Calculated properties

Compound	Symmetry	Method	Volume [Å³ per atom]
ScY2AlGaN5	Cm	DFT-PBEsol	14